We ran HSE06+D3(BJ) on triclinic C12H10CuN12 (space group P-1) (remark: doubtful: the cells may be in different spin or electronic states, so their differences needn't come from the stated change) and found that its theoretical energy band gap is 3.77 eV.
When orthorhombic GeSi2O6 (space group C222) (+1.6% (001) biaxial strain) is calculated with HSE06@PBE, the theoretical energy band gap is 6.59 eV.
When CoCu3 (space group Cmcm) (spins parallel) is calculated with PBEsol+SOC, the theoretical energy band gap is 0.00 eV.
We ran HSEsol+SOC on ScTa5 (space group P-62m) (at 1 GPa) and found that its theoretical energy band gap is 0.00 eV.